Computed values

At the DFT-HSE06 level, Ba4CaF10 [I4/m] shows a cell parameter a of 9.578 Å, a unit-cell parameter c of 6.074 Å, a density ρ of 4.645 g/cm³, a ⟨dNN⟩ of 2.540 Å and a minimum interatomic distance of 2.465 Å.